DFT results

Substitutional silicon on the germanium site in Ru7Sc4Ge6 in Im-3m, no. 229 (1 in 12) was studied in r2SCAN+SOC, where its density of states within about 0.4 eV of the Fermi energy equals 0.704 states/eV per atom.

The (10-10) surface of La6RuSn2 in P-62m (7.3 Å film) was studied in HSE, where its density of states within about 0.2 eV of the Fermi energy equals 0.912 states/eV per atom.

The (101) surface of MoCr4 in I4/m (10.6 Å film) was studied in r²SCAN, where its density of states within about 0.2 eV of the Fermi energy equals 0.896 states/eV per atom.

Within HSE, Ga2Zn2Ca2Sr(11-20) in R-3m, no. 166 (9.0 Å film) is found to have a WF of 3.30 eV.

Within GGA-PBEsol, Sn2HfSc3C2 in P3m1, no. 156 is found to have a volume per atom of 17.5 Å³ per atom.

Within r²SCAN, a neutral Ir vacancy in LaIrAl in Pnma (24-atom cell) (remark: doubtful: the result may have an error that comes from the set-up or the analysis) is found to have an average outward displacement of the defect's nearest neighbors of 0.077 Å.

Within TASK, a 2D slab of Ga4In2Te3S3 (remark: doubtful) is found to have a valence band maximum below the vacuum level of 5.84 eV.

A slab cut parallel to the (010) plane of manganese orthogermanate (about 14 Å thick, with Zn for the outermost Mn) was studied in r²SCAN, where its calculated Eg equals 0.53 eV.

Within HSE, In5P2Sb3 in Immm, no. 71 (remark: doubtful: it includes the strain energy of another functional's geometry) is found to have an E_form of 0.02 eV/atom.

Within MACE-MPA-0 (machine-learned potential), Pt10NiPd in Cm is found to have a volume per atom of 15.4 Å³ per atom.

PtFeMnTi in F-43m, no. 216 was studied in GGA-PBEsol, where its density of states within about 0.2 eV of the Fermi energy equals 0.471 states/eV per atom, its mean carrier speed at the Fermi energy equals 3.001 10⁵ m/s, its spin polarisation near the Fermi level equals 42.75 %, its GH equals 58.89 GPa, its E_VRH equals 160.8 GPa and its elastic constant C11 equals 237.7 GPa.

Within HSE03, CrMoTa4(110) in P4/mmm, no. 123 (8.9 Å film) is found to have a calculated Eg of 0.00 eV.